| Compound | Space group | Case | Functional | Remark | Substitution energy E_sub [eV] |
|---|---|---|---|---|---|
| cubic Li8OS3 | Pm-3m | As-on-O substitution (As_{O}), 1 out of 4 | MACE-MPA-0+D3(BJ) (machine-learned potential) | - | 3.70 |
| WMoSSe3 | P3m1 | P substituting for Se (site 3 of 3), under -2% of biaxial strain in the (0001) plane, 1 in 12 | PBE | doubtful: it includes the strain energy of another functional's geometry | 1.22 |
| orthorhombic ordered Sn0.25Ge0.125Si0.625 | Cmm2 | Sb-on-Si substitution (Sb_{Si}) (site 3 of 3), 1 out of 20 | PBEsol | - | 0.61 |
| chalcopyrite CuGaSe2 | - | Zn-on-Ga substitution (Zn_{Ga}), 1 out of 8 | MACE-MPA-0+D3(BJ) (machine-learned potential) | - | 0.17 |
| tetragonal CsO6Os2 | I4_1/amd | Rb-on-Cs substitution (Rb_{Cs}), 1 out of 4 | PBEsol | doubtful: it includes the strain energy of another functional's geometry | 0.29 |
| orthorhombic Si4TaTi3 | Pmmm | As-on-Si substitution (As_{Si}) (site 1 of 2), 1 out of 16 | SCAN | doubtful: it includes the strain energy of another functional's geometry | -0.15 |
| cubic AgSe | F-43m | Cd-on-Ag substitution (Cd_{Ag}), 1 out of 16 | r²SCAN+D3(BJ) | - | -1.50 |
| L12 NbZn3 | Pm-3m | Al substituting for Zn, 1 in 24 | PBE | doubtful: it includes the strain energy of another functional's geometry | -0.71 |
| hexagonal ordered InGa0.5Al0.5O3 | P-6m2 | Pb-on-In substitution (Pb_{In}), 1 out of 6 | PBE | doubtful: it includes the strain energy of another functional's geometry | 2.38 |
| Ag | Fm-3m | Zn substituting for Ag, 1 in 27 | PET-OMAD-S (machine-learned potential) | - | -0.15 |
| chalcopyrite ZnGeAs2 | I-42d | S substituting for As, 1 in 16 | PBE | doubtful | 0.08 |
| trigonal ILiO3 | P3 | W-on-I substitution (W_{I}), 1 out of 6 | LDA | doubtful: it includes the strain energy of another functional's geometry | -5.29 |
| rock-salt AgCl | - | Au-on-Ag substitution (Au_{Ag}), 1 out of 16 | PBE | doubtful: it includes the strain energy of another functional's geometry | 1.28 |
| 6H-SZn | - | Li-on-Zn substitution (Li_{Zn}) (site 2 of 3), 1 out of 18 | PBEsol | - | 0.52 |
| Hf3Zr2N5 | C2/m | Sc substituting for Zr, 1 in 6 | PET-OMat-S (machine-learned potential) | - | -0.62 |
| LiAuSn2 | P-3m1 | In substituting for Li, 1 in 9 | LAK | doubtful: it includes the strain energy of another functional's geometry | 0.69 |